Formula & Method & Remark & Result & experimental value \\
\hline
orthorhombic BaAg2(011) contact to kesterite-type Cu2ZnGeTe4(100) & r²SCAN+rVV10 with HSE06 band edges & this method failed a lab check: a barrier's change between two metals on one substrate & electron barrier 0.249 eV; hole barrier 0.140 eV & - \\
orthorhombic NiGe(001) contact to loellingite FeAs2(010) & r²SCAN+rVV10 with HSE06 band edges & this method failed a lab check: a barrier's change between two metals on one substrate & electron barrier 0.487 eV; hole barrier 0.837 eV & - \\
fcc Ni(110) contact to rhombohedral B(11-20), coincidence cell 3 & r²SCAN+rVV10 with HSE06 band edges & this method failed a lab check: a barrier's change between two metals on one substrate & electron barrier 2.11 eV; hole barrier -0.0568 eV & - \\
Co(0001) on HfO2(001) (tetragonal zirconia structure) & r²SCAN+rVV10 with HSE06 band edges & - & electron barrier 1.88 eV & - \\
3C-Ag(100) contact to tetragonal Rb2CaH4(001) & r²SCAN+rVV10 with HSE06 band edges & this method failed a lab check: a barrier's change between two metals on one substrate & electron barrier 1.12 eV; hole barrier 3.31 eV & - \\
cubic ZrRh3(111) contact to tetragonal BaCu2O2(100) & r²SCAN+rVV10 with HSE06 band edges & this method failed a lab check: a barrier's change between two metals on one substrate & electron barrier 0.512 eV; hole barrier 2.07 eV & - \\
MoSi2/GaSb(100) Schottky junction & r²SCAN with HSE06 band edges & this method failed a lab check: a barrier's change between two contacts on one III–V crystal; this method failed a lab check: a barrier's change between two nitrides or other such compounds on Si or Ge & electron barrier 0.518 eV; hole barrier 0.0194 eV & - \\
Pd(111) on ZnO(10−10) (wurtzite structure) & r²SCAN+rVV10 with HSE06 band edges & - & electron barrier 0.651 eV & Pd on ZnO: Schottky barrier for electrons 0.68 eV (298 K, vacuum-cleaved surface, photoresponse) \\
Im-3m Mo(111) on R-3m B(10-11), fit 2 & r²SCAN+rVV10 with HSE06 band edges & this method failed a lab check: a barrier's change between two metals on one substrate & electron barrier 1.06 eV; hole barrier 0.992 eV & - \\
tetragonal NbAs(001) contact to rhombohedral Ba2NF(10-14) & r²SCAN+rVV10 with HSE06 band edges & this method failed a lab check: a barrier's change between two metals on one substrate & electron barrier 0.0475 eV; hole barrier 1.79 eV & - \\
Cu(111) on Sc2O3(110) (bixbyite structure) & r²SCAN+rVV10 with HSE06 band edges & - & electron barrier 2.47 eV & - \\
NaCl-type TbAs(100) contact to tetragonal PdS(001) & r²SCAN+rVV10 with HSE06 band edges & this method failed a lab check: a barrier's change between two metals on one substrate; 4f levels left out & electron barrier -0.0388 eV; hole barrier 0.920 eV & - \\
CaCu5-type ThIr5(10-10) contact to chalcopyrite MgGeP2(101) & r²SCAN+rVV10 with HSE06 band edges & this method failed a lab check: a barrier's change between two metals on one substrate & electron barrier 0.978 eV; hole barrier 1.11 eV & - \\
interface between K(110) and Si-ended X1 oxyorthosilicate-type La2SiO5(010) & r²SCAN+rVV10 with HSE06 band edges & - & electron barrier 0.888 eV & - \\
TiN/Si(100) Schottky junction & r²SCAN with HSE06 band edges & this method failed a lab check: a barrier's change between two nitrides or other such compounds on Si or Ge & electron barrier 0.628 eV; hole barrier 0.491 eV & TiN on Si: Schottky barrier for electrons 0.49 eV, Schottky barrier for holes 0.69 eV (p-type, as-deposited reactively sputtered TiN film) \\
P-6m2 TaN(10-10) on I4/mmm Ba3In2O6(001) & r²SCAN+rVV10 with HSE06 band edges & this method failed a lab check: a barrier's change between two metals on one substrate & electron barrier -0.410 eV; hole barrier 2.53 eV & - \\
Fm-3m TiN(100) on Fdd2 Ba3P4(110) & r²SCAN+rVV10 with HSE06 band edges & this method failed a lab check: a barrier's change between two metals on one substrate & electron barrier 0.135 eV; hole barrier 0.936 eV & - \\
3C-Ag(111) contact to cubic MgAl2O4(111), coincidence cell 3 & r²SCAN+rVV10 with HSE06 band edges & this method failed a lab check: a barrier's change between two metals on one substrate & electron barrier 4.09 eV; hole barrier 3.18 eV & - \\
face-centered cubic Au(111) contact to orthorhombic LaAsTe(001) & r²SCAN+rVV10 with HSE06 band edges & this method failed a lab check: a barrier's change between two metals on one substrate & electron barrier 0.198 eV; hole barrier 0.258 eV & - \\
Rh(111) on CaZrO3(001) (orthorhombic perovskite structure) & r²SCAN+rVV10 with HSE06 band edges & - & electron barrier 2.21 eV & - \\
cubic LaCd(100) contact to t-ZrO2(001) & r²SCAN+rVV10 with HSE06 band edges & this method failed a lab check: a barrier's change between two metals on one substrate & electron barrier 0.669 eV; hole barrier 5.02 eV & - \\
cubic Cu3Au(100) contact to trigonal Mg4Ta2O9(0001), coincidence cell 2 & r²SCAN+rVV10 with HSE06 band edges & this method failed a lab check: a barrier's change between two metals on one substrate & electron barrier 1.98 eV; hole barrier 3.91 eV & - \\
Sc(10-10)/single-layer WSi2N4 contact & r²SCAN+rVV10 with HSE06 band edges & this method failed a lab check: a barrier's change between two contacts, against spectra & electron barrier 0.0587 eV; hole barrier 2.64 eV & - \\
cubic Ir(100) contact to orthorhombic KAuO2(010) & r²SCAN+rVV10 with HSE06 band edges & this method failed a lab check: a barrier's change between two metals on one substrate & electron barrier 1.96 eV; hole barrier 0.937 eV & - \\